Simulation summary

## TiMo$_2$RuN$_4$ (space group #164), (11$\bar{2}$0) facet, 7.1 Å thick film
DFT (r2SCAN) results
vacuum work function: 4.12 eV